DFT results

LAK with a full core hole on r2SCAN geometries run on a-InZnO (In:Zn = 1:3), O atom (neighbours Zn at 1.92 Å (which has 4 O), Zn at 1.93 Å (4 O), Zn at 1.96 Å (4 O), Zn at 2.02 Å (5 O)), defect-free, quenched sample 1, 1 eV broadening, energy scale calibrated to ZnO's measured peak (remark: such values missed their lab check; a learned potential made the glass) finished: leading-edge position of the O K-edge XAS at σ_abs = 0.25 Mb = 532.15 eV, absorption-weighted mean photon energy ⟨E⟩ at the O K edge from 528 to 548 eV = 538.83 eV, O K-edge NEXAFS peak position (1st of 3) = 534.1 eV, O K-edge XAS peak position (peak 2 of 3) = 536.4 eV, oxygen K-edge NEXAFS peak position (3rd peak out of 3) = 538.4 eV
RPBE//r2SCAN+rVV10 run on β-Si3N4(0001) slab capped with 6.0 NH2/nm² and 6.0 NH/nm², etch step (*N)2(*NH)SnF + H2O(g) → (*N)2SnF(OH)···*NH2 (H2O adding across the Sn-N back bond (to *NH); Sn in place of the reacting Si atom), 1.50 nm² cell (remark: not checked against measurements) finished: initial-state adsorption energy E_ad (negative for binding) = 0.22 eV, energy change on forming the product from the separated reactants = -0.18 eV
LAK on r2SCAN geometries run on amorphous 2:3:1 indium-gallium-zinc oxide, H atom (neighbours Zn at 1.76 Å (which has 5 O); nearest O at 2.26 and 2.46 Å) with the most spin in its sphere at interstitial H (charge 0; as H on metal; nearest metals Zn at 1.8 Å, Ga at 2.6 Å, Ga at 2.7 Å, Ga at 2.9 Å and Zn at 3.1 Å) (remark: a learned potential made the glass; this form is never the stable one in HSE06) finished: s-orbital spin population in the atom's PAW sphere = 0.271 electrons
ωB97M-V//ωB97X-D3(BJ) run on formation of the CO⁺/Mo(CO)2⁻ ion pair in electron collisions with free Mo(CO)3 molecules (remark: not checked against measurements; unsure, as CCSD(T) disagrees) finished: thermochemical threshold E_th(0 K) = 15.49 eV
transition-state theory on PBE0-D3(BJ) with Lindemann falloff run on gas-phase reaction BH2OCH(CH2N(CH3)2)(CH3) → CH3N(CH3)CH2CHCH2 + BH2OH (remark: the same calculation in ωB97M-V missed its lab check on main-group rates) finished: log10 of the pressure-dependent rate constant in s⁻¹ at 300 °C and 100 Pa of N2 = -9.9
r2SCAN on r2SCAN+rVV10 geometries run on O-precovered Ru(0001) (0.25 ML, hcp sites, 2×2), surface Ru atom (bonded to 2 H and 9 Ru, and to Si of the adsorbate; 1.0 Å below the adsorbate-free surface's top heavy atom) beside reacted SiH3Cl (split into ClHSi (on O and Ru) and 2 × H (on Ru)), coverage 0.99 per nm² (remark: other products may be lower) finished: ground-state Bader charge of Ru = -0.22 e, Ru Bader charge (core-hole state, incl. hole charge) = -0.51 e
CCSD(T)//PBE0-D3(BJ) run on gas-phase reaction Ga(NMe2)2(OiPr) → Ga(NMe2)(OiPr) + NMe2 (remark: not checked against measurements) finished: DH_298 (bond dissociation enthalpy) = 312.5 kJ mol⁻¹
dielectric-dependent range-separated hybrid r2SCAN run on Rh on W's site in free-standing monolayer 2H-WSe2 (remark: such values missed their lab check) finished: transition level ε(-1/0) measured from the VBM = 1.63 eV, transition level ε(-1/0) measured down from the CBM = 0.95 eV, Fermi-level position of the 0/-1 charge-state transition, with the vacuum level as zero = -4.14 eV, transition level ε(-2/-1) measured from the VBM = 2.61 eV, transition level ε(-2/-1) measured down from the CBM = -0.03 eV, Fermi-level position of the -1/-2 charge-state transition, with the vacuum level as zero = -3.16 eV